First-principles data

InP (F-43m) with Te on 6.25% of the P sites (1.2×10²¹ cm⁻³), periodic array of neutral dopants, at the undoped r2SCAN+rVV10 lattice, no spin-orbit coupling by LAK on r²SCAN geometries (remark: not checked against measurements; the sampled k-points may miss some valleys) => Fermi level referenced to the CBM in the charged, jellium-compensated undoped cell with as many conduction electrons 0.907 eV
P-4m2 Si3Ge with 7.5×10²⁰ Te atoms/cm³ occupying 2.08% of the Si positions, ordered alloy, periodic array of neutral dopants, site beside 2 Si and 2 Ge, at the undoped r2SCAN lattice, site symmetry mm2, no spin-orbit coupling by TASK on r²SCAN geometries (remark: not checked against measurements; another form is close in energy, and other methods may prefer it; the sampled k-points may miss some valleys) => Fermi level referenced to the CBM in the charged, jellium-compensated undoped cell with as many conduction electrons 0.623 eV
InGaZnO4 (R3m) with Sn on 4% of the In sites (4.9×10²⁰ cm⁻³), crystal with Ga and Zn in separate layers, periodic array of neutral dopants, at the undoped r2SCAN lattice, no spin-orbit coupling by LAK on r²SCAN geometries (remark: not checked against measurements) => EF − EC (rigid-band approximation, undoped host at the same electron concentration) 0.762 eV, DOS(EF) of the pristine host under equivalent rigid-band electron doping 1.2e+21 per eV per cm³
Ge-doped InGaZnO4 (R3m, 25% of In sites substituted, 3.1×10²¹ cm⁻³), layered Ga/Zn ordering, periodically repeated neutral impurities, r2SCAN lattice of the pure host crystal, spin-orbit coupling not included by HSE06 on r²SCAN geometries (remark: not checked against measurements) => Fermi level referenced to the CBM in the charged, jellium-compensated undoped cell with as many conduction electrons 2.116 eV